Simulation summary

According to HSE06-D3(BJ)//r2SCAN+rVV10, the etch step (*O)3Si(CH3) + OH(g) → (*O)3Si(CH2•) + H2O(g) (OH• taking H) on hydroxylated α-cristobalite SiO2(101) (4.9 OH/nm², single silanols) (computational cell spanning 1.63 nm² in the surface plane) has a lowest unoccupied level of the slab (after the step, with any gaseous product gone, relative to vacuum) of -2.91 eV.